DFT results

ScHf3S6 (C2/m), (131) surface / r2SCAN+rVV10 / vacuum work function 3.84 eV
Hf3Sn (P63/mmc), (30-31) surface / r2SCAN+rVV10 / vacuum work function 4.13 eV
intermetallic MgWRu2 (Fm-3m), (110) face / r²SCAN / vacuum work function 4.48 eV
Cu3Al (Pmmn), (100) surface / r²SCAN / vacuum work function 4.89 eV
intermetallic LiSc3Pt4 (P4/mmm), (104) face / r2SCAN+rVV10 / vacuum work function 3.87 eV
thorium tin germanide ThSnGe (Cmcm), (021) face / r2SCAN+rVV10 / vacuum work function 4.39 eV
intermetallic PrIn2Bi (P4/mmm), (111) face / r²SCAN / vacuum work function 3.84 eV
gadolinium rhodium telluride GdRhTe (Pnma), (210) face / r2SCAN+rVV10 / vacuum work function 3.41 eV
orthorhombic CaMoO3, (100) face / GGA-PBEsol / vacuum work function 3.39 eV
zirconium sulfide Zr5S2 (C2/c), (311) face / r2SCAN+rVV10 / vacuum work function 3.40 eV
Sc5Pd3 (P4/mmm), (103) surface / r²SCAN / vacuum work function 3.62 eV
thorium cobalt germanide ThCo2Ge2 (I4/mmm), (103) face / r²SCAN / vacuum work function 3.96 eV
nickel germanide NiGe2 (Cmce), (112) face, spin-paired calculation / RPBE / vacuum work function 4.45 eV
ordered Zr0.5Ti0.5Te2 (P2/m), (001) face / rev-vdW-DF2 / vacuum work function 5.09 eV
intermetallic PrPt3Cu2 (P6/mmm), (21-31) face / r²SCAN / vacuum work function 4.34 eV
nickel boride Ni3B (Pnma), (011) face, spin-paired calculation / r²SCAN / vacuum work function 4.80 eV
rocksalt ScBi, (100) face / r²SCAN / vacuum work function 4.12 eV
intermetallic ThAg2 (P6/mmm), (10-12) face / r2SCAN+rVV10 / vacuum work function 3.55 eV
intermetallic Sr2Rh2Zn (Immm), (011) face / r²SCAN / vacuum work function 2.71 eV
praseodymium rhodium silicide PrRhSi2 (Cmcm), (100) face / r²SCAN / vacuum work function 3.98 eV
lanthanum germanide LaGe (Pnma), (210) face / r²SCAN / vacuum work function 3.19 eV
intermetallic LaAg2Bi2 (Cmcm), (101) face / r2SCAN+rVV10 / vacuum work function 3.79 eV
hafnium germanide Hf2Ge (I4/mcm), (332) face / r²SCAN / vacuum work function 4.11 eV
intermetallic Pd2Cu13 (P-1), (221) face / r²SCAN / vacuum work function 4.81 eV